Simulation summary

AgCdVO4 (Pnma, orthorhombic)
functional: LAK
electron band mass: 0.94 m0

Co4Ti3Al (Im-3m, cubic)
functional: LDA
net spin moment: 0.13 μ_B/atom

CoNiSi (F-43m, cubic), in the unit cell of PtNiSi
functional: PBEsol
calculated energy gap: 0.00 eV

NbZr2S6 (P-3m1), at 3 GPa
functional: r2SCAN+rVV10
lattice parameter a: 3.535 Å
unit-cell edge length c: 16.85 Å
ρ_calc: 4.258 g/cc
average nearest-neighbor distance: 2.520 Å
average nearest-neighbor distance at the 6-coordinate Zr site: 2.531 Å

CaF2-type NiSi2, (001) plane strained biaxially by +1.2%
functional: LDA
remark: without LO-TO splitting
highest Γ-point phonon frequency: 351 cm⁻¹

YInN2 (P4/nmm, tetragonal)
functional: PET-MAD-S 1.6 (machine-learned potential)
E_f: -0.99 eV per atom

SnSiC2 (P63mc), -0.5% uniaxial strain along [0001]
functional: PBE
total (electronic + ionic) dielectric constant: 12.2

AuCu3Sn4 (P2/m, monoclinic)
functional: r²SCAN
N(E) within ~0.2 eV of E_F: 0.300 states/eV per atom